## OH-terminated amorphous SiO2 (4.1 OH nm⁻²), bis(ethylcyclopentadienyl)ruthenium adsorbed on a full inhibitor layer of (dimethylamino)dimethyl(octyl)silane (bound by SiMe2(nOct)(NMe2) + H* → SiC10H23* + C2H7N; 2.8 per nm²), less one molecule per cell,, 1.45 nm² supercell, gas pressure 10 Pa
transition-state theory on rev-vdW-DF2//r2SCAN+rVV10 results
remark: not checked against measurements; a better pose may have been missed; one patch of a glass that a learned potential made; the reference layer relaxed to a lower form; the slab has a lower form; with estimated vibrations
log10 of the equilibrium fractional coverage by the intact molecule, ignoring reactions (250 °C): -7.3